crystal	space group	functional	remark	energy of mixing from PbSn2SSe2 and PbSn2TeSe2 in the I4/mmm structure [meV/atom]
Pb2SSe4Sn4Te	Cmmm	HSEsol	doubtful: it includes the strain energy of another functional's geometry	12.47